{"formula": "TiN(111), with a full layer of O in the places of the next N, and H on one O in three versus amorphous SiO2 with 4.1 OH per nm²", "case": "initial uptake of HfCl4 after the inhibitor acetic acid (100 Pa; a full layer wherever it stays), precursor at 10 Pa", "xc": "transition-state theory on r2SCAN+rVV10 (no better than guessing on published processes)", "remark": "this method missed its lab check on sticking probabilities; first steps on ideal surfaces, not a film's selectivity; one patch of a glass that a learned potential made; the slab has a lower form; this approach missed its lab check on selectivity; uptake on SiO2 may be too low; uptake on oxidised TiN is rough", "log10 of the uptake rate on oxidised TiN over that on SiO2 (250 °C)": 2.9}